Formula & System & Method & Remark & Intensity-weighted mean harmonic frequency [cm^-1] & Harmonic wavenumber after deuteration (H → D) [cm^-1] \\
\hline
hydroxylated α-Al$_{2}$O$_{3}$(0001) surface with 15.3 bridging OH groups per nm² & band of the bend of OH bonded to two Al (the higher in wavenumber of 2 such; 21 modes per cell), computational cell 1.4 nm² in area & r2SCAN+rVV10 & such values missed their lab check in r2SCAN+rVV10 & 928 & 705 \\